Computed values

Q: What does rVV10 give for Fe substituting for Mo (site 1 of 3) in WMo3S6Te2 (P3m1) (1 in 9)?
A: The substitution energy is 2.8 eV.

Task: estimate the r²SCAN+SOC result for Si substituting for Ge in SnNi₅Ge (P4/mmm) (on 1 of 4 sublattice sites).
Answer: substitution energy -0.8 eV

Q: What does DFT-PBEsol give for Zr substituting for Sc in C14 Laves phase ScTc2 (P63/mmc) (1 in 12)?
A: The substitution energy is -0.1 eV.

Task: estimate the PET-MAD-S 1.6 (machine-learned potential) result for N substituting for C (next to 2 Hf, 1 Mo and 3 Zr) in HfZr2MoC4 (P-1) (1 in 16).
Answer: substitution energy -2.0 eV

Q: What does DFT-r2SCAN give for Zn substituting for Co in L12 Pt₃Co (on 1 of 8 sublattice sites) (remark: doubtful)?
A: The substitution energy is -0.9 eV.

Q: What does DFT-HSE06 give for P substituting for As in InPd₇Sb₂As₂ (C2/m) (on 1 of 8 sublattice sites) (remark: doubtful: it includes the strain energy of another functional's geometry)?
A: The substitution energy is -0.1 eV.

Task: estimate the DFT-PBEsol result for Mo substituting for Cr in CuPt₉Cr₂ (P4/mmm) (on 1 of 8 sublattice sites).
Answer: substitution energy -0.4 eV

Task: estimate the PET-OMat-S (machine-learned potential) result for P substituting for N in Zr₃MgN (Pm3̄m) (on 1 of 8 sublattice sites).
Answer: substitution energy 2.3 eV

Q: What does DFT-r2SCAN give for As substituting for P (site 2 of 2) in B₂PSb (R3m) (on 1 of 18 sublattice sites)?
A: The substitution energy is 0.4 eV.

Q: What does DFT-HSE06 give for As substituting for Cu in chalcopyrite GaCuTe₂ (on 1 of 8 sublattice sites) (remark: doubtful: it includes the strain energy of another functional's geometry)?
A: The substitution energy is 2.5 eV.

Q: What does DFT-HSE06 give for P substituting for S in AgSbS (Pnma) (on 1 of 8 sublattice sites)?
A: The substitution energy is 1.4 eV.

Q: What does DFT-HSE06 give for Zn substituting for Mn in MnMoV₂ (Fm3̄m) (on 1 of 8 sublattice sites)?
A: The substitution energy is -1.3 eV.

Q: What does DFT-r2SCAN give for Rh substituting for Cu in T′-La2CuO4 (I4/mmm) (1 in 5) (remark: doubtful: the run may have ended in a false, metastable or unconverged electronic or spin state)?
A: The substitution energy is 0.5 eV.

Q: What does DFT-r2SCAN give for Al substituting for Zn in ZnBe₂Te₃ (Cc) (on 1 of 6 sublattice sites)?
A: The substitution energy is 1.7 eV.

Q: What does DFT (LDA) give for Y substituting for Ti (12-fold site) in Ti₅Se₄ (I4/m) (on 1 of 15 sublattice sites) (remark: doubtful: it includes the strain energy of another functional's geometry)?
A: The substitution energy is 1.6 eV.

Q: What does r²SCAN-L give for Bi substituting for Sb in Pt5SnSb (P4/mmm) (1 in 4) (remark: doubtful: it includes the strain energy of another functional's geometry)?
A: The substitution energy is 0.9 eV.